Within r²SCAN, against HSE06's band edges, a vacancy on the Mg sublattice in spinel GeMg₂O₄ is found to have a defect's deepest level, from the nearer band edge of 2.45 eV.
Within r²SCAN+rVV10, against HSE06's band edges, As on Se's site in K6HgSe4 (space group P63mc) is found to have a defect's deepest level, from the nearer band edge of 0.91 eV, a defect's donor level, below the conduction-band bottom of 1.43 eV and a dopant acceptor level above the valence-band top of 1.35 eV.
Within r²SCAN, against HSE06's band edges, a Li-on-Mg substitution in MgO₂Zn (space group P3m1) is found to have a defect's deepest level, from the nearer band edge of 0.93 eV and a dopant acceptor level above the valence-band top of 0.93 eV.
Interstitial Cu in Sc2In4O9 (space group P-3c1) was studied in r²SCAN, against HSE06's band edges, where its defect's deepest level, from the nearer band edge equals 1.71 eV.
Interstitial Be in Zn2TiO4 (space group Imma) was studied in r²SCAN, against HSE06's band edges, where its defect's deepest level, from the nearer band edge equals 0.53 eV.
A Ga interstitial defect in MoO₆Sr₃ (space group R-3) was studied in r²SCAN, against HSE06's band edges, where its defect's deepest level, from the nearer band edge equals 1.35 eV.
A B-on-Si substitution in CdI2-type S₂Si (space group P-3m1) was studied in r²SCAN+rVV10, against HSE06's band edges, where its defect's deepest level, from the nearer band edge equals 1.04 eV, its defect's donor level, below the conduction-band bottom equals 1.31 eV and its dopant acceptor level above the valence-band top equals 1.04 eV.
Within r²SCAN, against HSE06's band edges, a Fe interstitial defect in In₂O₆W (space group P2₁2₁2₁) is found to have a defect's deepest level, from the nearer band edge of 1.80 eV.